DFT results

When cubic Cs2HfBr6(111) (6.2 Å thick film) is calculated with r2SCAN+rVV10+SOC, the electron affinity χ is 2.78 eV.
We ran r2SCAN on the (101) surface of Zn2GeTe4 [I-42m] (10.6 Å film) and found that its electron affinity χ is 4.19 eV.
When a 2D slab of Sb3AsS6 [P21/m] (2L) is calculated with HSE06+D3(BJ), the electron affinity χ is 4.58 eV.
We ran rev-vdW-DF2 on LiSn3BiTe5(11-20) [R3m] (8.8 Å thick film) and found that its electron affinity χ is 4.11 eV.